DFT results

r2SCAN gives GaAs (F-43m) ([100] tensile test at a constant confining pressure of 4 GPa, other stresses relaxed, stress and strain measured from the hydrostatically compressed state) a shortest Ga-As distance (among the unstrained crystal's neighbours, at the highest stress) of 2.58 Å and a longest Ga-As distance (among the unstrained crystal's neighbours, at the highest stress) of 2.58 Å.